Computed values

- ferroelectric orthorhombic ZrO₂, +1.5% shear strain between [010] and [100]: DFT (r2SCAN) calculated electronic band gap 4.4 eV; vs measured: unstrained ZrO2 (monoclinic, P21/c): band gap = 5.83 eV (direct)
- Pd₅NiGe₄ (space group Pm), +1.5% uniaxial strain along [100]: HSE12s calculated electronic band gap 0.0 eV